Computed values

According to r2SCAN meta-GGA, ZrN (space group P6_3/mmc) has a D_calc of 7.239 g cm⁻³, a ⟨dNN⟩ of 2.295 angstrom, a unit-cell parameter a of 3.186 angstrom, a c lattice constant of 5.492 angstrom and a mean distance d_avg of the 6 nearest atoms from the Zr site of 2.295 angstrom. In the lab, ZrN (Fm-3m) shows a density of 7.35 g/cm³ (theoretical full density).
At the rev-vdW-DF2 level, GePoTe (space group P2_1/m) shows a D_calc of 7.543 g cm⁻³, a ⟨dNN⟩ of 2.825 angstrom, a unit-cell parameter a of 6.128 angstrom, a length of lattice vector b of 4.126 angstrom, a c lattice constant of 7.228 angstrom and a ∠(a, c) of the conventional cell of 99.58 deg.
According to r2SCAN meta-GGA, hcp Rh (space group P6_3/mmc) (remark: doubtful) has a D_calc of 12.37 g cm⁻³ and a ⟨dNN⟩ of 2.680 angstrom. As measured, Rh (Fm-3m) has a density of 12.44 g/cm³ (at STP).
According to r2SCAN meta-GGA, SrPtSn2Ge (space group I4mm) has a D_calc of 8.139 g cm⁻³, a ⟨dNN⟩ of 2.735 angstrom, a unit-cell parameter a of 4.719 angstrom, a c lattice constant of 10.86 angstrom and a mean distance d_avg of the 5 nearest atoms from the Pt site of 2.632 angstrom.
According to r2SCAN meta-GGA, Ti2WSn (space group Cmcm) has a D_calc of 9.635 g cm⁻³, a ⟨dNN⟩ of 2.739 angstrom, a unit-cell parameter a of 6.302 angstrom, a length of lattice vector b of 9.488 angstrom, a c lattice constant of 4.592 angstrom and a mean distance d_avg of the 14 nearest atoms from the W site of 2.980 angstrom.
According to DFT (PBEsol), Rb2TlBr3 (space group Immm) has a D_calc of 4.440 g cm⁻³, a ⟨dNN⟩ of 3.341 angstrom, a unit-cell parameter a of 4.772 angstrom, a length of lattice vector b of 6.734 angstrom, a c lattice constant of 14.31 angstrom and a mean distance d_avg of the 6 nearest atoms from the Rb site of 3.393 angstrom.
At the HSE06 hybrid DFT level, cubic double perovskite Ba2LuBiO6 shows a D_calc of 8.075 g cm⁻³, a ⟨dNN⟩ of 2.277 angstrom, a unit-cell parameter a of 8.530 angstrom and a shortest distance between bismuth and a neighbouring atom of 2.079 angstrom.
According to r2SCAN meta-GGA, Cu2WS5 (space group C2/m) has a D_calc of 4.520 g cm⁻³, a ⟨dNN⟩ of 2.227 angstrom, a unit-cell parameter a of 11.52 angstrom, a length of lattice vector b of 7.289 angstrom, a c lattice constant of 9.745 angstrom and a ∠(a, c) of the conventional cell of 122.2 deg.
According to DFT (PBEsol), Cs2LiCrH6 (space group P-3m1) has a D_calc of 3.374 g cm⁻³, a ⟨dNN⟩ of 2.035 angstrom, a unit-cell parameter a of 6.146 angstrom, a c lattice constant of 4.976 angstrom and a mean distance d_avg of the 18 nearest atoms from the Cs site of 3.392 angstrom.
According to HSE06 hybrid DFT, SrMgYTaO6 (space group F-43m) has a D_calc of 6.502 g cm⁻³, a ⟨dNN⟩ of 2.122 angstrom, a unit-cell parameter a of 7.873 angstrom and a mean distance d_avg of the 12 nearest atoms from the Sr site of 2.784 angstrom.
According to r2SCAN meta-GGA, CaYCu2Ga (space group Imm2) has a D_calc of 5.464 g cm⁻³, a ⟨dNN⟩ of 2.711 angstrom, a unit-cell parameter a of 4.295 angstrom, a length of lattice vector b of 5.301 angstrom, a c lattice constant of 8.698 angstrom and a mean distance d_avg of the 10 nearest atoms from the Cu site of 2.847 angstrom.
According to r2SCAN meta-GGA, SrCa3SiGe (space group P1) has a D_calc of 2.928 g cm⁻³, a ⟨dNN⟩ of 3.059 angstrom, a unit-cell parameter a of 9.291 angstrom, a length of lattice vector b of 9.291 angstrom and a c lattice constant of 10.30 angstrom.